Calculated properties

formula; theory; electronic density of states near the Fermi level (within about 0.2 eV) [states/eV per atom]; Fermi velocity averaged over the Fermi surface [10⁵ m/s]; spin polarization near EF [%]; maximum site-projected spin moment [μ_B]
Heusler TiFe2Al; DFT-r2SCAN; 0.779; 2.150; -91.17; 0.784